Simulation summary

The reaction O-SiHCl2* + NH3 → O-SiHCl(NH2)* + HCl (co-reactant's ligand exchange; following O-H* + SiHCl3 → O-SiHCl2* + HCl; the grafted Si is bonded to one O of the surface) on α-cristobalite SiO2(101) with 4.9 single Si-OH groups per nm² (cell cross-section 1.63 nm² parallel to the surface) was studied in HSE06-D3(BJ)//r2SCAN+rVV10 (remark: not checked against measurements), where its adsorption energy before reaction (negative if bound) equals -0.72 eV, its reaction energy (from the separated reactants to the separated products) equals 0.19 eV, its reaction energy (from the separated reactants to the separated products, at the best site found) equals 0.06 eV, its reaction energy (from the separated reactants to the adsorbed products, before desorption) equals -0.33 eV and its desorption energy of the gaseous product equals 0.52 eV.

The ligand transfer F* + SiCl2(CH3)2 → Cl* + SiFCl(CH3)2, which hands Cl to the added Hf atom (originally bonded to 6 F) on HfF4(100) with one added HfF4 unit (simulation cell with a 1.52 nm² cross-section parallel to the surface) was studied in ωB97M-V//r2SCAN+rVV10 (remark: not checked against measurements), where its adsorption energy before reaction (negative if bound) equals -0.69 eV, its reaction energy (from the separated reactants to the separated products) equals -0.21 eV, its reaction energy (from the separated reactants to the adsorbed products, before desorption) equals -1.04 eV and its desorption energy of the gaseous product equals 0.83 eV.

Within RPBE//r2SCAN+rVV10, the reaction SiH3Cl(g) → SiH3* + Cl* (dissociative adsorption) at the two atoms of one dimer (bare Si and bare Si) on Cl-terminated Si(001)-2×1 (except at the reaction site) (calculated in a cell of 2.36 square nanometers) (remark: not checked against measurements) is found to have an adsorption energy before reaction (negative if bound) of 0.01 eV and a reaction energy (from the separated reactants to the product) of -1.48 eV.

Within RPBE//r2SCAN+rVV10, the etch step CH3Cl(g) → CH3 (on 1 O) + Cl (on 1 Sn) (CH3Cl breaking its C-Cl bond) on bare SnO2 rutile (110) (computational cell spanning 1.29 nm² in the surface plane) (remark: not checked against measurements; sensitive to the slab's thickness) is found to have an adsorption energy before reaction (negative if bound) of -0.14 eV and a reaction energy (from the separated reactants to the product) of -1.02 eV.

The ligand transfer F* + Hhfac → hfac* + HF, which hands hfac to a top La atom (originally bonded to 9 F) on LaF3(0001) slab (simulation cell with a 1.33 nm² cross-section parallel to the surface) was studied in r2SCAN+rVV10 (remark: not checked against measurements), where its adsorption energy before reaction (negative if bound) equals -1.23 eV, its reaction energy (from the separated reactants to the separated products) equals -0.36 eV and its reaction energy (from the separated reactants to the adsorbed products, before desorption) equals -0.42 eV.

The reaction Ge2H6(g) → GeH3* + GeH3* (dissociative adsorption) at the two atoms of one dimer (bare Si and bare Si) on H-passivated Si(001)-2×1, except at the reaction site, with a single Ge atom in the closest non-bonded top-layer site of the same type (cell cross-section 2.36 nm² parallel to the surface) was studied in r2SCAN+rVV10 (remark: not checked against measurements), where its adsorption energy before reaction (negative if bound) equals -0.53 eV and its reaction energy (from the separated reactants to the product) equals -2.68 eV.

Within rev-vdW-DF2//r2SCAN+rVV10, the etch step *Ti + *NH2 + HF(g) → *Ti-F + NH3(g) (HF turning NH2 into NH3; once the site has reacted with 2 HF) on clean TiN(100) (simulation cell with a 1.16 nm² cross-section parallel to the surface) (remark: not checked against measurements) is found to have an adsorption energy before reaction (negative if bound) of -0.60 eV, a reaction energy (from the separated reactants to the separated products) of -0.59 eV and a reaction energy (from the separated reactants to the separated products, at the best site found) of -0.69 eV.

Within r2SCAN+rVV10, the etch step (*Ge)2(*GeH)GeF + HF(g) → (*Ge)2GeF2 + *GeH2 (HF breaking the Ge-Ge dimer bond) on Ge(100)-(2×1), with one H on each dimer atom (1.28 nm² cell) (remark: not checked against measurements) is found to have an adsorption energy before reaction (negative if bound) of -0.49 eV and a reaction energy (from the separated reactants to the product) of -0.66 eV.

The reaction Ga(CH3)3(g) → Ga(CH3)2* + CH3* (dissociative adsorption; Ga(CH3)2 goes to the N atom and CH3 to the Al atom) at two bonded surface atoms (bare Al and bare N) on clean AlN(11-20) surface (cell cross-section 1.07 nm² parallel to the surface) was studied in ωB97M-V//r2SCAN+rVV10 (remark: not checked against measurements), where its adsorption energy before reaction (negative if bound) equals -2.32 eV and its reaction energy (from the separated reactants to the product, at the best site found) equals -2.00 eV.

The reaction O-H* + HfCl4 → O-HfCl3* + HCl (first ligand exchange) on bixbyite Y2O3(111) ALD starting surface with 3.1 bridging hydroxyls (OH) per nm² (cell cross-section 1.94 nm² parallel to the surface) was studied in RPBE//r2SCAN+rVV10 (remark: not checked against measurements), where its adsorption energy before reaction (negative if bound) equals -1.68 eV.

The reaction O-Hf(C5H5)(NMe2)2* + O3 → O-Hf(C5H5)(NMe2)(NMeCH2-OOOH)* (oxidant's insertion; following O-H* + HfCp(NMe2)3 → O-Hf(C5H5)(NMe2)2* + HNMe2; the grafted Hf is bonded to two O of the surface) on hydroxylated monoclinic-phase HfO2 (-111), OH site density 2.3 per nm² terminal plus 2.3 per nm² bridging (cell cross-section 1.31 nm² parallel to the surface) was studied in rev-vdW-DF2//r2SCAN+rVV10 (remark: not checked against measurements; an electron probably moves on adsorption; the surface has already gained unpaired spins), where its adsorption energy before reaction (negative if bound) equals -1.07 eV.

Within RPBE//r2SCAN+rVV10, the etch step CHF3(g) → CHF2 (on 1 O and 1 Ti) + F (on 1 Ti) (CHF3 breaking its C-F bond) on bare anatase TiO2(101) (1.16 nm² cell) (remark: not checked against measurements) is found to have an adsorption energy before reaction (negative if bound) of 0.13 eV and a reaction energy (from the separated reactants to the product) of -0.45 eV.

Within HSE06-D3(BJ)//r2SCAN+rVV10, the reaction AlCl3(g) → AlCl2* + Cl* (dissociative adsorption; AlCl2 goes to the C atom and Cl to the Si atom) at an atom of a step's edge and the lower terrace's nearest (bare C and bare Si) on stepped (0001) surface of 4H-SiC (bilayer step height), all other surface sites capped by H (cell cross-section 2.62 nm² parallel to the surface) (remark: not checked against measurements) is found to have an adsorption energy before reaction (negative if bound) of -4.18 eV.

Within r2SCAN+rVV10, the ligand transfer O* + NbF5 → O-NbF4* + F*, which hands F to a top W atom (originally bonded to 5 O) on clean m-WO3(001) (simulation cell with a 1.08 nm² cross-section parallel to the surface) (remark: not checked against measurements) is found to have an adsorption energy before reaction (negative if bound) of -1.63 eV and a reaction energy (from the separated reactants to the product, at the best site found) of -1.12 eV.

Within RPBE//r2SCAN+rVV10, the reaction O-InMe2* + H2O → O-InMe(OH)* + CH4 (co-reactant's ligand exchange; following O-H* + InMe3 → O-InMe2* + CH4; the grafted In is bonded to one O and one OH of the surface) on bixbyite In2O3(111) ALD starting surface with 3.4 bridging hydroxyls (OH) per nm² (cell cross-section 1.78 nm² parallel to the surface) (remark: not checked against measurements) is found to have an adsorption energy before reaction (negative if bound) of -0.48 eV, a reaction energy (from the separated reactants to the separated products) of -0.97 eV, a reaction energy (from the separated reactants to the adsorbed products, before desorption) of -0.86 eV and a desorption energy of the gaseous product of -0.11 eV.

The reaction H2O → OH* + H* (dissociative adsorption) on (2×1) oxygen-covered Mo(110) surface at half-monolayer coverage in threefold sites (cell cross-section 1.12 nm² parallel to the surface) was studied in RPBE//r2SCAN+rVV10 (remark: not checked against measurements), where its adsorption energy before reaction (negative if bound) equals -0.18 eV, its reaction energy (from the separated reactants to the product) equals -0.09 eV and its reaction energy (from the separated reactants to the product, at the best site found) equals -0.80 eV.

The reaction O-AlMeCl* + H2O → O-AlCl(OH)* + CH4 (co-reactant's ligand exchange; following O-H* + AlMe2Cl → O-AlMeCl* + CH4; the grafted Al is bonded to one O and one OH of the surface) on amorphous InGaZnO4 surface with an OH density of 6.9 nm⁻² (cell cross-section 1.16 nm² parallel to the surface) was studied in ωB97M-V//r2SCAN+rVV10 (remark: not checked against measurements; one patch of a glass that a learned potential made), where its adsorption energy before reaction (negative if bound) equals -0.91 eV.

The ligand transfer F* + HCl → Cl* + HF, which hands Cl to a top Al atom (originally bonded to 4 F and 2 O) on amorphous AlOF model (simulation cell with a 1.39 nm² cross-section parallel to the surface) was studied in RPBE//r2SCAN+rVV10 (remark: not checked against measurements; one site of one small amorphous model; the starting site has a lower form), where its adsorption energy before reaction (negative if bound) equals 0.13 eV, its reaction energy (from the separated reactants to the separated products) equals 0.44 eV, its reaction energy (from the separated reactants to the adsorbed products, before desorption) equals 0.68 eV and its desorption energy of the gaseous product equals -0.24 eV.

Within ωB97M-V//r2SCAN+rVV10, the reaction NH3(g) → NH2* + H* (dissociative adsorption; NH2 goes to the Ga atom and H to the N atom) at two bonded surface atoms (bare Ga and bare N) on In-substituted bare GaN(10-10) (single In, nearest same-type top-layer site not bonded to the reaction site) (cell cross-section 1.32 nm² parallel to the surface) (remark: not checked against measurements; the adsorbed state is at another site) is found to have an adsorption energy before reaction (negative if bound) of -1.63 eV.

The ligand transfer F* + SiCl4 → Cl* + SiFCl3, which hands Cl to a top Al atom (originally bonded to 6 F; already with 1 Cl in place of as many F) on 6-fold site of α-AlF3(01-12) (simulation cell with a 1.92 nm² cross-section parallel to the surface) was studied in rev-vdW-DF2//r2SCAN+rVV10 (remark: not checked against measurements), where its adsorption energy before reaction (negative if bound) equals -0.48 eV, its reaction energy (from the separated reactants to the adsorbed products, before desorption) equals 0.45 eV and its reaction energy (from the separated reactants to the separated products, in the surface's lowest form found) equals 0.39 eV.

Within RPBE//r2SCAN+rVV10, the reaction O-H* + Hf(MeCp)2Me(OMe) → O-Hf(MeCp)2(OMe)* + CH4 (first ligand exchange) on hydroxylated α-Al2O3(0001) with 15.3 bridging OH/nm² (cell cross-section 1.37 nm² parallel to the surface) (remark: not checked against measurements) is found to have an adsorption energy before reaction (negative if bound) of 0.47 eV, a reaction energy (from the separated reactants to the separated products) of 0.46 eV, a reaction energy (from the separated reactants to the separated products, at the best site found) of 0.03 eV, a reaction energy (from the separated reactants to the adsorbed products, before desorption) of 0.56 eV and a desorption energy of the gaseous product of -0.10 eV.

Within r2SCAN+rVV10, the etch step Cl2(g) → Cl (held as an anion, near the surface but with no covalent bond to it) + Cl (on 1 S) (Cl2 breaking its Cl-Cl bond) on monolayer WS2 (simulation cell with a 1.39 nm² cross-section parallel to the surface) (remark: not checked against measurements) is found to have an adsorption energy before reaction (negative if bound) of -0.25 eV and a reaction energy (from the separated reactants to the product) of 1.14 eV.

Within r2SCAN+rVV10, the reaction CH3(g) + H* → CH4(g) (abstraction by a radical) at a surface P atom on H-covered InP(001)-2×2 (one H on each dimer, 1.39 nm² cell) (remark: not checked against measurements) is found to have an adsorption energy before reaction (negative if bound) of -0.13 eV, a reaction energy (from the separated reactants to the separated products) of -1.36 eV, a reaction energy (from the separated reactants to the adsorbed products, before desorption) of -1.56 eV and a desorption energy of the gaseous product of 0.20 eV.

The reaction SiH2Cl2(g) → SiH2Cl* + Cl* (dissociative adsorption) at the two atoms of one dimer (bare Si and bare Si) on H-passivated Si(001)-2×1, except at the reaction site, with a single P atom in the closest non-bonded top-layer site of the same type (P with no H attached, in-plane cell area 2.36 nm2) was studied in RPBE//r2SCAN+rVV10 (remark: not checked against measurements), where its adsorption energy before reaction (negative if bound) equals 0.11 eV and its reaction energy (from the separated reactants to the product) equals -1.68 eV.